DFT results

With DFT (PBEsol), we obtain for Ni at the Σ9 (221)[1-10] symmetric tilt boundary in face-centred cubic Cu (1.3 solute atoms per nm²) (remark: the same calculation in r2SCAN missed its lab check; the solute's site lies off the boundary plane) a solute segregation energy from its most stable site in bulk Cu to the most favourable segregation site (negative for exothermic segregation) of 0.00 eV.